Computed values

Within hybrid DFT (HSE06), W substituting for Ti in ZrTiPd2Cu2Al2 in P-4m2 (1 in 4) is found to have a substitution energy of 2.37 eV.
Within DD-RSH-CAM, ordered Ba0.25Sr0.75O2 in Pmm2 is found to have a median energy of optical transitions of 14.04 eV.
Si incorporated on the Ge sublattice (SiGe) in SrMg6Ge2 in P4/mmm (1 of 8 replaced) was studied in PBEsol+D3(BJ), where its D(E) averaged from about 0.4 eV below to about 0.4 eV above E_F equals 0.356 states/eV per atom.
the YMnFeSi2(100) surface in I-4m2 (3.8-Å-thick slab) was studied in DFT (PBEsol), where its calculated band gap equals 0.00 eV.
Within DFT (r2SCAN), a neutral Cr-on-W antisite defect (CrW) (site 2 of 3) in W3CrCN3 in P3m1 (32 atoms per supercell) is found to have an average outward relaxation of the first-neighbor shell around the defect of -0.024 angstrom and a displacement d_max of the most displaced host atom of 0.079 angstrom.
Within hybrid DFT (HSE06), Lu4S5O3 in Cm is found to have an elastic Debye temperature θ_D of 271.0 K.
A neutral Zn vacancy (VZn) (site 3 of 3) in Ca2Zn4Ga3Si in P-4m2 (30 atoms per supercell) was studied in r2SCAN+D4, where its D(E) averaged from about 0.4 eV below to about 0.4 eV above E_F equals 0.280 states/eV per atom.
the Fe2CuAl3(110) surface in P4/mmm (4.1-Å-thick slab) was studied in DFT (PBEsol), where its γ_surf equals 1.86 J m⁻².
Y2HfN3 in I4/mmm was studied in r2SCAN+SOC, where its D(E) averaged from about 0.4 eV below to about 0.4 eV above E_F equals 0.175 states/eV per atom.
The (001) surface of IrRh8 in I4/mmm (5.7 Å film) was studied in hybrid DFT (HSE06), where its work function Φ equals 5.04 eV.
Within DFT (r2SCAN), the AuRhO2(10-10) surface in P63/mmc (5.3-Å-thick slab) is found to have an IP of 5.13 eV.
the Ag5Cu4(100) surface in Fmm2 (7.8-Å-thick slab) was studied in DFT (r2SCAN), where its work function Φ equals 4.29 eV.
A neutral native Au interstitial (Au_i) in Sr2Au4InGa3 in P-4m2 (30 atoms per supercell) was studied in hybrid DFT (HSE06), where its D(E) averaged from about 0.4 eV below to about 0.4 eV above E_F equals 0.347 states/eV per atom.
Within DFT (LDA), the Ni2CuSb(110) surface in Fm-3m (10.4-Å-thick slab) is found to have a work function Φ of 4.91 eV.
Ni incorporated on the In sublattice (NiIn) (site 2 of 2) in gamma-indium monoselenide (1 of 14 replaced) was studied in rVV10 (remark: doubtful: the moment doesn't fit the electron count, so bands are partly filled on this k-mesh), where its calculated highest occupied to lowest unoccupied eigenvalue gap equals 0.000 eV.
Pt4CuGa in C2/m was studied in r2SCAN+SOC, where its D(E) averaged from about 0.2 eV below to about 0.2 eV above E_F equals 0.486 states/eV per atom.